Calculated properties

* clean (110) surface of tungsten, reaction MoCp2H2 → MoH(C5H5)2* + H* (MoCp2H2 = bis(cyclopentadienyl)dihydridomolybdenum) at a full inhibitor layer of bis(dimethylamino)dimethylsilane (bound by SiMe2(NMe2)2 → SiC4H12N* + C2H6N*; 1.3 per nm²), lateral cell area 1.48 nm², under 10 Pa of gas: transition-state theory on optB88-vdW//r2SCAN+rVV10 (remark: not checked against measurements; from a constrained structure, not a true saddle; the inhibitors move aside, over an unknown barrier; the top may be a constrained point on the way into the layer; with estimated vibrations) log10 of the rate constant from the adsorbed state in s⁻¹ at 250 °C -9.8
* TiN(100) (clean surface), reaction Hf(NEtMe)4 → Hf(NEtMe)3* + NEtMe* (Hf(NEtMe)4 = tetrakis(ethylmethylamido)hafnium), lateral cell area 1.16 nm², under 10 Pa of gas: transition-state theory on rev-vdW-DF2//r2SCAN+rVV10 (remark: this method missed its lab check on sticking probabilities; crowded by its periodic images; with estimated vibrations) log10 of the rate constant from the adsorbed state in s⁻¹ at 250 °C 0.7